Relaxed structures from a DFT study of the reaction AlMe3 → AlMe2* + Me* (dissociative adsorption) on bare wurtzite ZnO(10-10)

They can include metastable forms and reference structures, such as a clean host or a free molecule. Learned potentials proposed many of the starting structures, and made any amorphous part.

A slab (AlC3H9O64Zn64), relaxed in r2SCAN+rVV10 with the first 64 atoms held:
141
Lattice="12.9027 0 0 0 10.3924 0 0 0 25" pbc="T T F"
O 1.611 1.972 6
O 4.837 1.972 6
O 8.062 1.972 6
O 11.288 1.972 6
O 1.611 7.168 6
O 4.837 7.168 6
O 8.062 7.168 6
O 11.288 7.168 6
Zn 1.607 0.163 6.344
Zn 4.833 0.163 6.344
Zn 8.059 0.163 6.344
Zn 11.284 0.163 6.344
Zn 1.607 5.359 6.344
Zn 4.833 5.359 6.344
Zn 8.059 5.359 6.344
Zn 11.284 5.359 6.344
Zn 3.224 2.578 6.815
Zn 6.45 2.578 6.815
Zn 9.675 2.578 6.815
Zn 12.901 2.578 6.815
Zn 3.224 7.774 6.815
Zn 6.45 7.774 6.815
Zn 9.675 7.774 6.815
Zn 12.901 7.774 6.815
O 3.22 4.541 6.964
O 6.446 4.541 6.964
O 9.671 4.541 6.964
O 12.897 4.541 6.964
O 3.22 9.737 6.964
O 6.446 9.737 6.964
O 9.671 9.737 6.964
O 12.897 9.737 6.964
O 0.003 1.941 8.765
O 3.228 1.941 8.765
O 6.454 1.941 8.765
O 9.68 1.941 8.765
O 0.003 7.137 8.765
O 3.228 7.137 8.765
O 6.454 7.137 8.765
O 9.68 7.137 8.765
Zn -0.001 5.179 8.878
Zn 3.225 5.179 8.878
Zn 6.45 5.179 8.878
Zn 9.676 5.179 8.878
Zn -0.001 10.376 8.878
Zn 3.225 10.376 8.878
Zn 6.45 10.376 8.878
Zn 9.676 10.376 8.878
Zn 1.616 2.556 9.675
Zn 4.841 2.556 9.675
Zn 8.067 2.556 9.675
Zn 11.293 2.556 9.675
Zn 1.616 7.752 9.675
Zn 4.841 7.752 9.675
Zn 8.067 7.752 9.675
Zn 11.293 7.752 9.675
O 1.612 4.53 9.758
O 4.838 4.53 9.758
O 8.064 4.53 9.758
O 11.289 4.53 9.758
O 1.612 9.726 9.758
O 4.838 9.726 9.758
O 8.064 9.726 9.758
O 11.289 9.726 9.758
O 11.293 7.125 11.548
O 1.609 1.93 11.562
O 4.842 1.936 11.563
O 8.07 1.929 11.561
O 11.293 1.946 11.562
Zn 1.609 5.169 11.639
Zn 4.839 5.152 11.642
Zn 8.068 5.166 11.64
Zn 11.289 5.157 11.638
O 1.587 7.144 11.575
O 4.837 7.127 11.558
O 8.084 7.14 11.569
Zn 1.614 10.346 11.637
Zn 8.066 10.345 11.637
Zn 4.842 10.354 11.636
Zn 11.293 10.368 11.62
Zn 0.003 2.593 12.446
Zn 3.224 2.582 12.44
Zn 6.459 2.58 12.444
Zn 9.677 2.586 12.446
Zn 3.219 7.775 12.435
Zn 6.456 7.772 12.434
O 3.221 4.539 12.545
O 6.456 4.537 12.545
Zn 9.712 7.773 12.476
Zn 12.864 7.772 12.494
O 3.23 9.733 12.538
O 6.452 9.731 12.54
O 9.694 9.74 12.538
O 12.89 9.739 12.539
O -0.001 4.549 12.557
O 9.679 4.541 12.553
O 3.225 7.129 14.349
O 6.442 7.124 14.346
O 3.22 1.943 14.354
O 6.467 1.938 14.359
O 9.692 1.932 14.358
O 12.892 1.941 14.359
O 9.728 7.162 14.363
O 12.835 7.175 14.399
Zn 0.03 10.365 14.434
Zn 9.664 10.356 14.438
Zn 3.229 5.164 14.495
Zn 6.451 5.16 14.496
Zn 9.68 5.196 14.489
Zn 12.898 5.202 14.494
Zn 3.238 10.368 14.484
Zn 6.455 10.363 14.486
Zn 8.076 7.906 14.947
Zn 4.844 2.742 14.974
Zn 1.606 2.762 14.979
Zn 8.081 2.752 14.994
Zn 11.289 2.779 14.986
Zn 1.596 7.919 14.956
Zn 4.836 7.954 14.966
O 1.604 4.576 15.306
O 4.838 4.553 15.312
O 8.073 4.569 15.307
O 11.289 4.587 15.332
O 1.619 9.739 15.254
O 8.072 9.725 15.259
O 4.845 9.764 15.31
O 11.304 9.808 15.347
Zn 11.271 7.738 15.435
Al 11.279 9.762 17.159
H 11.295 6.541 17.387
C 10.947 7.58 17.472
H 8.749 10.305 17.489
H 9.757 1.349 17.643
H 0.374 0.89 17.665
H 9.883 7.524 17.717
H 0.938 9.632 17.723
C 9.7 0.276 17.884
C 0.087 10.268 17.972
H 11.475 7.911 18.378
H 9.663 0.226 18.977
H 12.897 10.3 19.063

A slab (AlC3H9O64Zn64), relaxed in r2SCAN+rVV10 with the first 64 atoms held:
141
Lattice="12.9027 0 0 0 10.3924 0 0 0 25" pbc="T T F"
O 1.611 1.972 6
O 4.837 1.972 6
O 8.062 1.972 6
O 11.288 1.972 6
O 1.611 7.168 6
O 4.837 7.168 6
O 8.062 7.168 6
O 11.288 7.168 6
Zn 1.607 0.163 6.344
Zn 4.833 0.163 6.344
Zn 8.059 0.163 6.344
Zn 11.284 0.163 6.344
Zn 1.607 5.359 6.344
Zn 4.833 5.359 6.344
Zn 8.059 5.359 6.344
Zn 11.284 5.359 6.344
Zn 3.224 2.578 6.815
Zn 6.45 2.578 6.815
Zn 9.675 2.578 6.815
Zn 12.901 2.578 6.815
Zn 3.224 7.774 6.815
Zn 6.45 7.774 6.815
Zn 9.675 7.774 6.815
Zn 12.901 7.774 6.815
O 3.22 4.541 6.964
O 6.446 4.541 6.964
O 9.671 4.541 6.964
O 12.897 4.541 6.964
O 3.22 9.737 6.964
O 6.446 9.737 6.964
O 9.671 9.737 6.964
O 12.897 9.737 6.964
O 0.003 1.941 8.765
O 3.228 1.941 8.765
O 6.454 1.941 8.765
O 9.68 1.941 8.765
O 0.003 7.137 8.765
O 3.228 7.137 8.765
O 6.454 7.137 8.765
O 9.68 7.137 8.765
Zn -0.001 5.179 8.878
Zn 3.225 5.179 8.878
Zn 6.45 5.179 8.878
Zn 9.676 5.179 8.878
Zn -0.001 10.376 8.878
Zn 3.225 10.376 8.878
Zn 6.45 10.376 8.878
Zn 9.676 10.376 8.878
Zn 1.616 2.556 9.675
Zn 4.841 2.556 9.675
Zn 8.067 2.556 9.675
Zn 11.293 2.556 9.675
Zn 1.616 7.752 9.675
Zn 4.841 7.752 9.675
Zn 8.067 7.752 9.675
Zn 11.293 7.752 9.675
O 1.612 4.53 9.758
O 4.838 4.53 9.758
O 8.064 4.53 9.758
O 11.289 4.53 9.758
O 1.612 9.726 9.758
O 4.838 9.726 9.758
O 8.064 9.726 9.758
O 11.289 9.726 9.758
O 11.293 7.125 11.548
O 1.609 1.931 11.562
O 4.842 1.936 11.563
O 8.07 1.928 11.561
O 11.293 1.945 11.562
Zn 1.609 5.169 11.639
Zn 4.839 5.152 11.642
Zn 8.068 5.166 11.64
Zn 11.289 5.157 11.638
O 1.587 7.144 11.575
O 4.836 7.127 11.559
O 8.083 7.14 11.568
Zn 1.615 10.346 11.637
Zn 8.066 10.345 11.638
Zn 4.842 10.353 11.637
Zn 11.293 10.368 11.62
Zn 0.003 2.593 12.446
Zn 3.224 2.582 12.439
Zn 6.459 2.58 12.444
Zn 9.677 2.586 12.446
Zn 3.218 7.775 12.436
Zn 6.455 7.772 12.434
O 3.221 4.54 12.545
O 6.456 4.537 12.545
Zn 9.712 7.773 12.474
Zn 12.864 7.772 12.495
O 3.23 9.733 12.539
O 6.453 9.731 12.541
O 9.694 9.74 12.539
O 12.891 9.738 12.538
O -0.001 4.549 12.557
O 9.678 4.54 12.553
O 3.224 7.13 14.35
O 6.442 7.124 14.346
O 3.22 1.943 14.354
O 6.467 1.937 14.359
O 9.692 1.931 14.357
O 12.893 1.941 14.36
O 9.726 7.161 14.36
O 12.835 7.175 14.401
Zn 0.031 10.365 14.433
Zn 9.664 10.355 14.439
Zn 3.229 5.165 14.496
Zn 6.451 5.159 14.496
Zn 9.679 5.195 14.488
Zn 12.897 5.202 14.494
Zn 3.238 10.368 14.485
Zn 6.455 10.363 14.487
Zn 8.076 7.907 14.946
Zn 4.844 2.742 14.973
Zn 1.607 2.763 14.978
Zn 8.081 2.751 14.995
Zn 11.289 2.779 14.986
Zn 1.595 7.921 14.96
Zn 4.835 7.954 14.966
O 1.604 4.576 15.306
O 4.838 4.553 15.312
O 8.073 4.568 15.308
O 11.288 4.587 15.331
O 1.62 9.741 15.255
O 8.073 9.725 15.26
O 4.845 9.764 15.31
O 11.306 9.804 15.344
Zn 11.268 7.737 15.431
Al 11.278 9.754 17.156
H 11.281 6.547 17.393
C 10.91 7.579 17.464
H 8.757 10.335 17.482
H 9.784 1.367 17.616
H 0.43 0.816 17.652
H 9.839 7.505 17.67
H 0.921 9.539 17.755
C 9.713 0.299 17.872
C 0.094 10.216 17.978
H 11.396 7.919 18.39
H 9.674 0.264 18.966
H 12.891 10.274 19.067

A slab (AlC3H9O64Zn64), relaxed in r2SCAN+rVV10 with the first 64 atoms held:
141
Lattice="12.9027 0 0 0 10.3924 0 0 0 25" pbc="T T F"
O 1.611 1.972 6
O 4.837 1.972 6
O 8.062 1.972 6
O 11.288 1.972 6
O 1.611 7.168 6
O 4.837 7.168 6
O 8.062 7.168 6
O 11.288 7.168 6
Zn 1.607 0.163 6.344
Zn 4.833 0.163 6.344
Zn 8.059 0.163 6.344
Zn 11.284 0.163 6.344
Zn 1.607 5.359 6.344
Zn 4.833 5.359 6.344
Zn 8.059 5.359 6.344
Zn 11.284 5.359 6.344
Zn 3.224 2.578 6.815
Zn 6.45 2.578 6.815
Zn 9.675 2.578 6.815
Zn 12.901 2.578 6.815
Zn 3.224 7.774 6.815
Zn 6.45 7.774 6.815
Zn 9.675 7.774 6.815
Zn 12.901 7.774 6.815
O 3.22 4.541 6.964
O 6.446 4.541 6.964
O 9.671 4.541 6.964
O 12.897 4.541 6.964
O 3.22 9.737 6.964
O 6.446 9.737 6.964
O 9.671 9.737 6.964
O 12.897 9.737 6.964
O 0.003 1.941 8.765
O 3.228 1.941 8.765
O 6.454 1.941 8.765
O 9.68 1.941 8.765
O 0.003 7.137 8.765
O 3.228 7.137 8.765
O 6.454 7.137 8.765
O 9.68 7.137 8.765
Zn -0.001 5.179 8.878
Zn 3.225 5.179 8.878
Zn 6.45 5.179 8.878
Zn 9.676 5.179 8.878
Zn -0.001 10.376 8.878
Zn 3.225 10.376 8.878
Zn 6.45 10.376 8.878
Zn 9.676 10.376 8.878
Zn 1.616 2.556 9.675
Zn 4.841 2.556 9.675
Zn 8.067 2.556 9.675
Zn 11.293 2.556 9.675
Zn 1.616 7.752 9.675
Zn 4.841 7.752 9.675
Zn 8.067 7.752 9.675
Zn 11.293 7.752 9.675
O 1.612 4.53 9.758
O 4.838 4.53 9.758
O 8.064 4.53 9.758
O 11.289 4.53 9.758
O 1.612 9.726 9.758
O 4.838 9.726 9.758
O 8.064 9.726 9.758
O 11.289 9.726 9.758
O 11.291 7.125 11.548
O 1.609 1.929 11.561
O 4.84 1.936 11.563
O 8.07 1.93 11.561
O 11.291 1.946 11.562
Zn 1.609 5.168 11.64
Zn 4.839 5.152 11.642
Zn 8.068 5.168 11.639
Zn 11.291 5.157 11.638
O 1.591 7.142 11.572
O 4.84 7.127 11.558
O 8.09 7.143 11.573
Zn 1.613 10.345 11.637
Zn 8.065 10.345 11.637
Zn 4.839 10.354 11.637
Zn 11.29 10.369 11.62
Zn 0.003 2.59 12.446
Zn 3.222 2.581 12.442
Zn 6.457 2.581 12.442
Zn 9.676 2.591 12.445
Zn 3.222 7.773 12.434
Zn 6.459 7.773 12.434
O 3.222 4.538 12.545
O 6.456 4.539 12.545
Zn 9.716 7.772 12.487
Zn 12.866 7.773 12.485
O 3.228 9.732 12.539
O 6.45 9.732 12.54
O 9.692 9.739 12.539
O 12.888 9.74 12.538
O 0 4.545 12.555
O 9.679 4.546 12.555
O 3.234 7.126 14.346
O 6.447 7.127 14.347
O 3.214 1.94 14.357
O 6.465 1.941 14.356
O 9.688 1.936 14.358
O 12.893 1.935 14.358
O 9.742 7.172 14.385
O 12.843 7.169 14.38
Zn 0.024 10.36 14.435
Zn 9.652 10.361 14.435
Zn 3.23 5.161 14.496
Zn 6.448 5.162 14.496
Zn 9.684 5.201 14.491
Zn 12.897 5.2 14.493
Zn 3.228 10.366 14.485
Zn 6.449 10.367 14.486
Zn 1.6 7.906 14.949
Zn 4.839 2.738 14.974
Zn 1.601 2.76 14.988
Zn 8.077 2.763 14.985
Zn 11.291 2.776 14.983
Zn 8.079 7.909 14.951
Zn 4.84 7.958 14.966
O 4.84 4.55 15.312
O 1.605 4.576 15.307
O 8.074 4.578 15.307
O 11.29 4.584 15.327
O 1.613 9.726 15.254
O 8.065 9.729 15.256
O 4.839 9.768 15.31
O 11.289 9.81 15.346
Zn 11.294 7.747 15.44
Al 11.296 9.775 17.157
H 10.578 6.788 17.545
C 11.362 7.551 17.495
H 9.481 1.116 17.605
H 0.145 1.172 17.607
H 12.32 7.042 17.638
H 8.722 9.933 17.643
H 0.964 10.015 17.607
C 0.043 0.12 17.915
C 9.631 0.074 17.925
H 11.207 8.099 18.438
H 0.005 0.137 19.009
H 9.686 0.108 19.019

A slab (AlC3H9O64Zn64), relaxed in r2SCAN+rVV10 with the first 64 atoms held:
141
Lattice="12.9027 0 0 0 10.3924 0 0 0 25" pbc="T T F"
O 1.611 1.972 6
O 4.837 1.972 6
O 8.062 1.972 6
O 11.288 1.972 6
O 1.611 7.168 6
O 4.837 7.168 6
O 8.062 7.168 6
O 11.288 7.168 6
Zn 1.607 0.163 6.344
Zn 4.833 0.163 6.344
Zn 8.059 0.163 6.344
Zn 11.284 0.163 6.344
Zn 1.607 5.359 6.344
Zn 4.833 5.359 6.344
Zn 8.059 5.359 6.344
Zn 11.284 5.359 6.344
Zn 3.224 2.578 6.815
Zn 6.45 2.578 6.815
Zn 9.676 2.578 6.815
Zn 12.901 2.578 6.815
Zn 3.224 7.774 6.815
Zn 6.45 7.774 6.815
Zn 9.676 7.774 6.815
Zn 12.901 7.774 6.815
O 3.22 4.541 6.964
O 6.446 4.541 6.964
O 9.672 4.541 6.964
O 12.897 4.541 6.964
O 3.22 9.737 6.964
O 6.446 9.737 6.964
O 9.672 9.737 6.964
O 12.897 9.737 6.964
O 0.003 1.941 8.765
O 3.228 1.941 8.765
O 6.454 1.941 8.765
O 9.68 1.941 8.765
O 0.003 7.137 8.765
O 3.228 7.137 8.765
O 6.454 7.137 8.765
O 9.68 7.137 8.765
Zn -0.001 5.179 8.878
Zn 3.225 5.179 8.878
Zn 6.45 5.179 8.878
Zn 9.676 5.179 8.878
Zn -0.001 10.376 8.878
Zn 3.225 10.376 8.878
Zn 6.45 10.376 8.878
Zn 9.676 10.376 8.878
Zn 1.616 2.556 9.675
Zn 4.841 2.556 9.675
Zn 8.067 2.556 9.675
Zn 11.293 2.556 9.675
Zn 1.616 7.752 9.675
Zn 4.841 7.752 9.675
Zn 8.067 7.752 9.675
Zn 11.293 7.752 9.675
O 1.612 4.53 9.758
O 4.838 4.53 9.758
O 8.064 4.53 9.758
O 11.289 4.53 9.758
O 1.612 9.726 9.758
O 4.838 9.726 9.758
O 8.064 9.726 9.758
O 11.289 9.726 9.758
O 11.294 7.125 11.548
O 1.609 1.931 11.562
O 4.842 1.936 11.563
O 8.071 1.928 11.561
O 11.293 1.945 11.562
Zn 1.609 5.169 11.639
Zn 4.839 5.152 11.642
Zn 8.068 5.166 11.64
Zn 11.289 5.156 11.638
O 1.587 7.144 11.575
O 4.836 7.127 11.559
O 8.084 7.14 11.568
Zn 1.615 10.346 11.637
Zn 8.067 10.345 11.638
Zn 4.842 10.353 11.637
Zn 11.292 10.368 11.62
Zn 0.003 2.593 12.446
Zn 3.224 2.582 12.44
Zn 6.459 2.58 12.444
Zn 9.677 2.586 12.446
Zn 3.218 7.775 12.436
Zn 6.456 7.772 12.434
O 3.221 4.54 12.545
O 6.456 4.537 12.546
Zn 9.712 7.773 12.474
Zn 12.865 7.772 12.494
O 3.23 9.733 12.539
O 6.453 9.731 12.541
O 9.694 9.74 12.539
O 12.891 9.738 12.538
O -0.001 4.549 12.558
O 9.679 4.541 12.553
O 3.224 7.13 14.35
O 6.443 7.125 14.346
O 3.221 1.943 14.354
O 6.466 1.938 14.359
O 9.693 1.931 14.358
O 12.893 1.941 14.36
O 9.726 7.162 14.361
O 12.835 7.175 14.4
Zn 0.031 10.365 14.432
Zn 9.665 10.356 14.439
Zn 3.229 5.165 14.496
Zn 6.452 5.16 14.497
Zn 9.679 5.196 14.489
Zn 12.898 5.202 14.494
Zn 3.239 10.368 14.484
Zn 6.455 10.363 14.487
Zn 8.077 7.909 14.947
Zn 4.844 2.743 14.973
Zn 1.607 2.762 14.978
Zn 8.081 2.751 14.994
Zn 11.289 2.78 14.986
Zn 1.596 7.922 14.959
Zn 4.836 7.953 14.966
O 1.604 4.576 15.307
O 4.839 4.555 15.312
O 8.074 4.567 15.309
O 11.289 4.588 15.331
O 1.62 9.742 15.255
O 8.074 9.727 15.262
O 4.845 9.763 15.311
O 11.306 9.804 15.345
Zn 11.27 7.737 15.431
Al 11.281 9.752 17.157
H 11.319 6.554 17.405
C 10.92 7.577 17.465
H 8.757 10.324 17.488
H 0.448 0.806 17.611
H 9.781 1.358 17.627
H 9.849 7.478 17.663
H 0.918 9.53 17.788
C 9.713 0.288 17.878
C 0.096 10.224 17.975
H 11.386 7.935 18.395
H 9.677 0.248 18.972
H 12.885 10.329 19.06

A slab (AlC3H9O64Zn64), relaxed in r2SCAN+rVV10 with the first 64 atoms held:
141
Lattice="12.9027 0 0 0 10.3924 0 0 0 25" pbc="T T F"
O 1.611 1.972 6
O 4.837 1.972 6
O 8.062 1.972 6
O 11.288 1.972 6
O 1.611 7.168 6
O 4.837 7.168 6
O 8.062 7.168 6
O 11.288 7.168 6
Zn 1.607 0.163 6.344
Zn 4.833 0.163 6.344
Zn 8.059 0.163 6.344
Zn 11.284 0.163 6.344
Zn 1.607 5.359 6.344
Zn 4.833 5.359 6.344
Zn 8.059 5.359 6.344
Zn 11.284 5.359 6.344
Zn 3.224 2.578 6.815
Zn 6.45 2.578 6.815
Zn 9.675 2.578 6.815
Zn 12.901 2.578 6.815
Zn 3.224 7.774 6.815
Zn 6.45 7.774 6.815
Zn 9.675 7.774 6.815
Zn 12.901 7.774 6.815
O 3.22 4.541 6.964
O 6.446 4.541 6.964
O 9.671 4.541 6.964
O 12.897 4.541 6.964
O 3.22 9.737 6.964
O 6.446 9.737 6.964
O 9.671 9.737 6.964
O 12.897 9.737 6.964
O 0.003 1.941 8.765
O 3.228 1.941 8.765
O 6.454 1.941 8.765
O 9.68 1.941 8.765
O 0.003 7.137 8.765
O 3.228 7.137 8.765
O 6.454 7.137 8.765
O 9.68 7.137 8.765
Zn -0.001 5.179 8.878
Zn 3.225 5.179 8.878
Zn 6.45 5.179 8.878
Zn 9.676 5.179 8.878
Zn -0.001 10.376 8.878
Zn 3.225 10.376 8.878
Zn 6.45 10.376 8.878
Zn 9.676 10.376 8.878
Zn 1.616 2.556 9.675
Zn 4.841 2.556 9.675
Zn 8.067 2.556 9.675
Zn 11.293 2.556 9.675
Zn 1.616 7.752 9.675
Zn 4.841 7.752 9.675
Zn 8.067 7.752 9.675
Zn 11.293 7.752 9.675
O 1.612 4.53 9.758
O 4.838 4.53 9.758
O 8.064 4.53 9.758
O 11.289 4.53 9.758
O 1.612 9.726 9.758
O 4.838 9.726 9.758
O 8.064 9.726 9.758
O 11.289 9.726 9.758
O 1.63 7.118 11.53
O 1.609 1.947 11.561
O 4.83 1.913 11.566
O 8.069 1.93 11.57
O 11.28 1.95 11.565
Zn 1.65 5.157 11.639
Zn 4.829 5.16 11.648
Zn 8.064 5.171 11.642
Zn 11.28 5.185 11.63
O 4.842 7.137 11.558
O 8.095 7.153 11.591
O 11.305 7.151 11.573
Zn 1.671 10.375 11.585
Zn 11.236 10.372 11.594
Zn 4.815 10.327 11.673
Zn 8.049 10.342 11.656
O 0.004 9.681 12.335
Zn 6.443 2.576 12.446
Zn 12.899 2.666 12.387
Zn 3.226 2.545 12.483
Zn 9.671 2.603 12.461
O 6.454 4.538 12.544
O 0.004 4.6 12.538
Zn 0.049 7.709 12.502
Zn 3.204 7.784 12.457
Zn 6.449 7.763 12.461
Zn 9.719 7.786 12.499
O 3.235 4.5 12.561
O 9.681 4.564 12.564
O 6.44 9.727 12.576
O 3.184 9.755 12.627
O 9.682 9.754 12.585
Zn 0.069 0.052 14.045
O 0.001 1.974 14.279
O 3.221 7.158 14.29
O 3.168 1.841 14.398
O 6.444 1.924 14.364
O 9.703 1.96 14.384
O 6.462 7.145 14.39
O 0.113 7.205 14.394
O 9.773 7.215 14.447
Zn 0.032 5.242 14.485
Zn 3.231 5.215 14.502
Zn 6.438 5.167 14.5
Zn 9.697 5.221 14.508
Zn 6.409 10.346 14.536
Zn 9.698 10.388 14.505
Zn 3.066 10.255 14.621
Zn 4.789 2.697 14.964
Zn 1.604 2.767 14.987
Zn 8.055 2.767 14.959
Zn 11.319 2.802 14.986
Zn 4.803 7.92 15.007
Zn 8.082 7.953 14.983
Zn 11.412 7.868 15.23
O 11.458 9.862 15.218
O 4.831 4.512 15.283
O 1.619 4.566 15.302
O 8.079 4.583 15.287
O 11.322 4.616 15.312
O 4.765 9.748 15.333
O 8.083 9.777 15.311
O 1.297 9.729 15.438
Zn 1.696 7.614 15.573
Al 12.731 9.833 16.545
H 11.815 7.122 17.138
H 0.61 1.79 17.335
H 3.434 6.749 17.261
C 2.429 7.179 17.347
C 12.084 8.144 17.48
C 12.746 1.067 17.644
H 11.783 1.593 17.602
H 1.82 6.425 17.849
H 2.501 8.062 17.988
H 11.23 8.474 18.083
H 12.901 7.905 18.169
H 0.029 0.882 18.707

A slab (AlC3H9O64Zn64), relaxed in r2SCAN+rVV10 with the first 64 atoms held:
141
Lattice="12.9027 0 0 0 10.3924 0 0 0 25" pbc="T T F"
O 1.611 1.972 6
O 4.837 1.972 6
O 8.062 1.972 6
O 11.288 1.972 6
O 1.611 7.168 6
O 4.837 7.168 6
O 8.062 7.168 6
O 11.288 7.168 6
Zn 1.607 0.163 6.344
Zn 4.833 0.163 6.344
Zn 8.059 0.163 6.344
Zn 11.284 0.163 6.344
Zn 1.607 5.359 6.344
Zn 4.833 5.359 6.344
Zn 8.059 5.359 6.344
Zn 11.284 5.359 6.344
Zn 3.224 2.578 6.815
Zn 6.45 2.578 6.815
Zn 9.676 2.578 6.815
Zn 12.901 2.578 6.815
Zn 3.224 7.774 6.815
Zn 6.45 7.774 6.815
Zn 9.676 7.774 6.815
Zn 12.901 7.774 6.815
O 3.22 4.541 6.964
O 6.446 4.541 6.964
O 9.672 4.541 6.964
O 12.897 4.541 6.964
O 3.22 9.737 6.964
O 6.446 9.737 6.964
O 9.672 9.737 6.964
O 12.897 9.737 6.964
O 0.003 1.941 8.765
O 3.228 1.941 8.765
O 6.454 1.941 8.765
O 9.68 1.941 8.765
O 0.003 7.137 8.765
O 3.228 7.137 8.765
O 6.454 7.137 8.765
O 9.68 7.137 8.765
Zn -0.001 5.179 8.878
Zn 3.225 5.179 8.878
Zn 6.45 5.179 8.878
Zn 9.676 5.179 8.878
Zn -0.001 10.376 8.878
Zn 3.225 10.376 8.878
Zn 6.45 10.376 8.878
Zn 9.676 10.376 8.878
Zn 1.616 2.556 9.675
Zn 4.841 2.556 9.675
Zn 8.067 2.556 9.675
Zn 11.293 2.556 9.675
Zn 1.616 7.752 9.675
Zn 4.841 7.752 9.675
Zn 8.067 7.752 9.675
Zn 11.293 7.752 9.675
O 1.612 4.53 9.758
O 4.838 4.53 9.758
O 8.064 4.53 9.758
O 11.289 4.53 9.758
O 1.612 9.726 9.758
O 4.838 9.726 9.758
O 8.064 9.726 9.758
O 11.289 9.726 9.758
O 1.629 7.119 11.53
O 1.609 1.945 11.56
O 4.83 1.911 11.566
O 8.067 1.928 11.568
O 11.28 1.95 11.565
Zn 1.649 5.159 11.638
Zn 4.829 5.159 11.648
Zn 8.065 5.173 11.642
Zn 11.281 5.185 11.63
O 4.842 7.136 11.558
O 8.099 7.154 11.592
O 11.305 7.151 11.571
Zn 1.669 10.372 11.586
Zn 11.236 10.372 11.595
Zn 4.813 10.326 11.674
Zn 8.05 10.339 11.657
O 0.002 9.688 12.345
Zn 6.443 2.575 12.444
Zn 12.9 2.662 12.386
Zn 3.226 2.543 12.48
Zn 9.667 2.603 12.455
O 6.455 4.537 12.543
O 0.004 4.596 12.536
Zn 0.046 7.715 12.501
Zn 3.204 7.785 12.455
Zn 6.451 7.762 12.459
Zn 9.724 7.786 12.504
O 3.234 4.498 12.56
O 9.681 4.563 12.565
O 6.439 9.725 12.576
O 3.182 9.754 12.63
O 9.683 9.754 12.588
Zn 0.059 0.053 14.06
O 0.002 1.978 14.284
O 3.226 7.156 14.288
O 3.166 1.838 14.397
O 6.445 1.922 14.361
O 9.698 1.956 14.377
O 6.464 7.144 14.389
O 0.112 7.206 14.385
Zn 0.03 5.245 14.478
Zn 3.235 5.213 14.5
Zn 6.437 5.165 14.499
Zn 9.696 5.226 14.507
O 9.78 7.218 14.451
Zn 6.407 10.344 14.536
Zn 9.698 10.382 14.512
Zn 3.057 10.252 14.626
Zn 4.789 2.692 14.961
Zn 1.609 2.778 14.975
Zn 8.054 2.768 14.955
Zn 11.31 2.808 14.963
Zn 4.807 7.923 15.002
Zn 8.086 7.95 14.982
O 11.455 9.873 15.237
O 4.832 4.507 15.281
O 1.617 4.574 15.302
O 8.08 4.584 15.286
O 11.322 4.617 15.311
Zn 11.415 7.848 15.27
O 4.761 9.75 15.332
O 8.079 9.774 15.311
O 1.288 9.722 15.449
Zn 1.696 7.599 15.562
Al 12.722 9.772 16.555
H 11.81 6.979 17.172
H 0.075 1.825 17.332
H 3.444 6.797 17.267
C 2.418 7.18 17.345
C 12.044 8.029 17.433
C 12.78 0.862 17.824
H 1.837 6.391 17.826
H 2.445 8.055 18
H 0.001 7.87 18.094
H 11.209 8.369 18.055
H 11.842 0.984 18.374
H 0.668 0.744 18.571
